DFT results

compound; symmetry; functional; remark; energy relative to the R3m order with 40% unlike pairs [meV/atom]
monoclinic WSTe; Pm; HSE06+D3(BJ); doubtful: it includes the strain energy of another functional's geometry; -39.89